Computed values

* Ca₂CoPt₃ (C2/m, no. 12): HSE06 average volume per atom 18.3 Å³ per atom
* ZnNiO₂ (R3m, no. 160), FM configuration: HSE06 maximum local spin moment 1.751 Bohr magnetons